rhombohedral SrCa8Sb6 (space group No. 148)
functional: r2SCAN+rVV10 shifted to the HSE06 gap
n_⊥c (λ = 589 nm): 3.24
RI at 589 nm (along c): 3.38

rhombohedral ZnMnTeSe (space group No. 160)
functional: r2SCAN+rVV10 shifted to the HSE06 gap
n_⊥c (λ = 589 nm): 2.77
RI at 589 nm (along c): 2.74